compound	space group	method	L*	a* value	color parameter b*	metric chroma C*ab
Ru3Ir7	#12	r2SCAN	89	0.00	0.00	1
Zn2InGa2	#127	r2SCAN	97	0.00	0.00	0.00
ScAgZn4	F-43m	r2SCAN	82	9	18	20
CaSc2AlO	#123	r2SCAN	79	2	5	5
Ta6AlSi	Pm-3	r2SCAN	80	-2	1	2
La3Ni7Cu2	#166	r2SCAN	80	2	2	3
Ba3Bi4	#63	r²SCAN+rVV10	74	3	-1	3
Pd2Pt4Bi	#12	r2SCAN	85	0.00	4	4
Sc2InSi	#38	r2SCAN	74	-3	5	5
CaLaPd5Si2	#123	r2SCAN	78	2	-3	4
Pd2PtGa	#69	r2SCAN	83	-2	3	4
SrSb5	C2/m	r²SCAN+rVV10	87	-1	-1	2
BaMg2Zn	#160	r2SCAN	77	-1	-6	6
V2CuGa	#47	r2SCAN	79	-2	-3	3
BiSc6Se3S2	C2/m	r2SCAN	62	5	1	5
ordered Ba0.5Sr0.5Si	#38	r2SCAN	69	3	-1	3
Ni5InTe	#123	r2SCAN	82	2	11	11
Ta2NbB4	#71	r2SCAN	76	2	1	3
Mg2In3Bi4	#12	r²SCAN+rVV10	88	0.00	0.00	0.00
HfCuAl	#187	r2SCAN	74	2	6	6
Y6Ge2Te3Se	C2/m	r²SCAN+rVV10	64	2	3	3
Zr3Cu4Zn4	#12	r2SCAN	77	0.00	4	4
MgZr6Bi2	#189	r2SCAN	76	2	5	6
Ag6SnTe4	#42	r²SCAN+rVV10	73	0.00	1	2